Compound	Symmetry	Case	Theory	Remark	Result
bare anatase TiO2(101)	-	C atom (in C5HF6O2; bonded to 3 F and C; one of 2 alike) of reacted hexafluoroacetylacetone (enol) (split into C5HF6O2 (on Ti) and H (on O)), coverage 0.86 per nm²	r2SCAN ΔSCF on r2SCAN+rVV10 geometries	its lab check passed, but had no case like this; other products may be lower	carbon 1s ionisation energy referred to the adsorbate-free surface's vacuum level after calibration against a single measured line 297.63 eV
Si-terminated NiSi2(111) with an adlayer of NO	-	slab area 1.15 × 10⁻¹⁴ cm² per cell	r2SCAN+rVV10//rev-vdW-DF2	not checked against measurements; the surface itself rearranges	average adsorption energy per adsorbate at a coverage of 13.0 nm⁻² (negative if bound) -1.67 eV
pair of identically oriented H-MoTe2 monolayers gliding over each other from AbA BcB to AbA CaC stacking	-	under 8 GPa of vertical compressive stress, atomic planes lettered upward, capitals mark anions	optB86b-vdW	not checked against measurements	cell parameter a (kept at the isolated-layer value) 3.518 Å; Δ(V_vac,top − V_vac,bottom) 255.7 mV; switchable out-of-plane polarization P_2D (half the absolute change in dipole per area) 1.132 pC/m; 2D stiffness coefficient C11 of a single layer 89.4 N/m; 2D stiffness coefficient C12 of a single layer 19.7 N/m
the gas-phase dissociative electron attachment e⁻ + CHF2CF2CH2F → CH2FCF2⁻ (as loosely held pieces) + CHF2	-	parent molecule: 1,1,2,2,3-pentafluoropropane	r2SCAN-D4//ωB97X-D3(BJ)	not checked against measurements	thermochemical reaction threshold ΔE(0 K) 1.56 eV
CH2NH2 adsorbed on the Al-terminated Al3Ti(110) surface	-	-	RPBE//rev-vdW-DF2	the same calculation in rev-vdW-DF2 missed its lab check	ΔEf (vs. CH4(g), NH3(g), H2(g)) 1.15 eV
Si(111), with one F on each top Si atom	-	etch step (*Si)3Si• + COF2(g) → (*Si)3SiF + COF(g) (the dangling bond taking F from COF2), 1.15 nm² cell	RPBE//r2SCAN+rVV10	r2SCAN+rVV10 missed its lab check on barriers; semilocal DFT tends to lower or remove radicals' barriers	activation energy Ea, referenced to the adsorbed state 0.99 eV; transition-state energy vs. reactants at infinite separation 1.08 eV; reverse activation energy from the adsorbed products 1.32 eV; effective activation energy Ea,eff (largest uphill climb from any state to a later one, desorption included) 1.08 eV
EtCp* + O* → cyclo[C(CH2CH3)CCHCHCH]* + OH* on Ru(10-15)	-	-	rev-vdW-DF2	not checked against measurements	ΔEr (each adsorbed species calculated separately) 0.16 eV
a-InZnO (In:Zn = 1:3)	-	O atom (bonded to 4 Zn; 2.60 Å from the defect) at an O vacancy holding one H (charge -1; as H on metal; the missing O was bonded to 1 In and 3 Zn; nearest metals Zn at 1.9 Å, Zn at 2.0 Å, Zn at 2.1 Å, In at 2.1 Å and Zn at 3.0 Å)	r2SCAN meta-GGA	such values missed their lab check; a learned potential made the glass; it may ionize in a larger cell; metals trap two of the electrons, and in HSE06 such forms are almost never as stable as charge +1; the sign means little, as η is near 1	¹⁷O NMR quadrupolar coupling parameter C_Q 1.85 MHz; asymmetry ηQ of the quadrupole coupling tensor 0.98
amorphous Ru50Ta50 with one Ru atom replaced by Re	-	averaged over sites	r2SCAN meta-GGA	not checked against measurements; a learned potential made the glass; only 2 sites gave a value	substitution energy with bulk Re and bulk Ru as reference states 0.39 eV
NbN	P-6m2	Al migration by the vacancy mechanism, on Nb's site, paired with a vacancy of Nb	r2SCAN meta-GGA	-	μ(Al) at the transition state 0.0 μ_B; relaxation volume at the saddle point -4.0 Å³; closest Al-N contact in the saddle-point configuration 2.09 Å; closest Al-Nb contact in the saddle-point configuration 2.70 Å
fluorinated (-111) facet of m-HfO2 carrying 18.3 F per square nanometre	-	ligand transfer F* + BBr3 → Br* + BFBr2, which hands Br to a top Hf atom (originally bonded to 5 F and 3 O), periodic surface cell, 1.31 nm² in area	r2SCAN+rVV10	not checked against measurements; a surface atom is also pulled from its site; the product has a lower form; the starting site has a lower form; the surface is metastable, as it has a lower form	ΔE (separated reactants → separated products) 0.45 eV; energy to desorb the gaseous product 0.59 eV
reaction Co(cyclo[CCHCHCHCH])(Cp)* → Co(Cp)* + cyclo[CCHCHCHCH]* on Al/Co-terminated CoAl(110)	-	-	RPBE//rev-vdW-DF2	this method puts whole depositions too far uphill; may include the slab's own magnetism	ΔEr (each adsorbed species calculated separately) 0.37 eV
elementary step SiCH3* → CH3* + Si* on the Si-terminated (10-12) surface of TaSi2	-	-	RPBE//rev-vdW-DF2	-	reaction barrier measured from the adsorbed reactant 1.63 eV
fcc Cu(100) under a thin melt-quenched TiN layer	-	layer of 45 atoms per nm², mean of 2 samples, 102 Å² surface cell	PBEsol + Boltzmann transport	the same calculation in r2SCAN missed its lab check; a learned potential made the layer; so thin a layer can crystallize, which makes the result depend on the cell	diffuse scattering fraction 1 - p (0 for specular scattering) 0.940; one surface's contribution to (ρ − ρ0)d in a thick film 10.78 μΩ cm nm
InP	F-43m, no. 216	substitutional Sn on the In site at the (111) intrinsic stacking fault, +1 charge state, referenced to the corresponding bulk site on the energetically favored side of the polar fault	HSE06 on r2SCAN geometries (VASP)	not checked against measurements; uncertain by about 0.005 eV from the potential step across the fault	E_seg (hexagonal stacking, 0.4 Å from the fault midplane toward the cation face) 0.017 eV; E_site (hexagonal stacking, 3.0 Å from the fault midplane toward the anion face) 0.037 eV; relative energy of the site with local cubic stacking 3.9 Å from the fault midplane on the cation-face side -0.003 eV
clean NiSi(010) (Pnma setting, b the shortest axis)	-	surface Si atom (bonded to 6 Ni and Si; 1.7 Å below the surface's top heavy atom; one of 8 alike)	r2SCAN ΔSCF on r2SCAN+rVV10 geometries	its lab check passed, but had no case like this; the thin slab distorts; the surface is metastable, as it has a lower form	Si 2p3/2 binding energy (referenced to the Fermi level, calibrated to one measured line) 99.35 eV; EB(Si 2p3/2) − EB(substrate Si 2p3/2) -0.21 eV; initial-state component of the Si 2p3/2 binding energy shift with respect to the substrate line -0.29 eV; final-state term of ΔEB(Si 2p3/2) relative to the substrate peak 0.08 eV
a-InGaO (In:Ga = 2:1)	-	O atom (neighbours Ga at 1.89 Å (which has 4 O), In at 2.07 Å (4 O), In at 2.13 Å (5 O); 2.08 Å from the defect) at an O vacancy holding one H (charge +1; as H on metal; the missing O was bonded to 3 In and 1 Ga; nearest metals In at 2.1 Å, Ga at 2.1 Å, In at 2.4 Å, In at 2.6 Å and In at 3.3 Å)	HSE06 ΔSCF on r2SCAN geometries	not checked against measurements; a learned potential made the glass; without the cell's charged background, about 0.2 eV higher per unit of positive charge	O 1s XPS binding energy shift vs. the mean over O atoms in the defect-free film 0.41 eV
gaseous GaMe2(SiH3)	-	name: dimethyl(silyl)gallium	PBE0-D3(BJ)//ωB97X-D3(BJ)	not checked against measurements	IE_v 8.93 eV; ionization energy (adiabatic) 8.06 eV; adiabatic electron affinity Eea 0.41 eV; vertical detachment energy of the anion 1.11 eV
electron-impact dissociative attachment of PH2Cl gas forming PHCl and H⁻	-	-	CCSD(T)//ωB97X-D3(BJ)	not checked against measurements	thermochemical reaction threshold ΔE(0 K) 2.54 eV
an isolated pair of neutral Xe and W atoms	-	lowest electronic state found, classical scattering by the repulsive part of the potential, Xe striking W at rest, by laboratory energy	scalar-relativistic r2SCAN	not checked against measurements	nuclear stopping cross section per target atom at a projectile energy of 171 eV 499 eV Å²; nuclear stopping cross section per target atom at a projectile energy of 514 eV 954 eV Å²; nuclear stopping cross section per target atom at a projectile energy of 1714 eV 1800 eV Å²; nuclear stopping cross section per target atom at a projectile energy of 5143 eV 3030 eV Å²
dissociative ionization of gaseous HO2 into O2 + H⁺ + 2 e⁻ by electron impact	-	parent molecule: hydroperoxyl radical	ωB97M-V//ωB97X-D3(BJ)	not checked against measurements	thermochemical reaction threshold ΔE(0 K) 15.50 eV
Ti	P6_3/mmc, no. 194	C_{i} migration, direction of minimum diffusion coefficient: [001]	RPBE + harmonic transition-state theory on rescaled r2SCAN geometries and vibrations	the same calculation in r2SCAN missed its lab check on diffusivities	common logarithm of the diffusion constant in m² s⁻¹ at 100 °C -33.1; common logarithm of the diffusion constant in m² s⁻¹ at 400 °C -20.9; common logarithm of the diffusion constant in m² s⁻¹ at 800 °C -15.3; diffusion activation energy Q (from the slope of the Arrhenius plot at 400 °C) 2.02 eV; log₁₀[D₀/(m² s⁻¹)] at 400 °C -5.8
non-crystalline In–Ga–Zn oxide with [In]:[Ga]:[Zn] = 1:1:4	-	O atom (neighbours Ga at 1.82 Å (which has 4 O), Zn at 1.92 Å (4 O), In at 2.15 Å (4 O); 2.68 Å from the defect) at an O vacancy (charge +2; the missing O was bonded to 2 Ga and 1 Zn; nearest metals Zn at 2.6 Å, Ga at 3.0 Å, Zn at 3.1 Å, Ga at 3.1 Å and In at 3.1 Å)	LAK with a full core hole on r2SCAN geometries	such values missed their lab check; a learned potential made the glass; includes a lasting rearrangement of the glass	chemical shift of the O K absorption edge onset vs. the same atom with the defect absent -0.30 eV; O K-edge XAS centroid shift vs. the same atom in the defect-free structure -0.07 eV
nitrogen vacancy near the interface of silicon (001) with Si4O5N2	-	0.4 Å deep in the a-Si4O5N2 layer measured from interface 1, bonded to 3 Si	HSE06 hybrid DFT	one site in one model; this method missed its lab check	isotropic HFCC (29Si) of the atom with the largest spin population, charge state 0 -229.8 MHz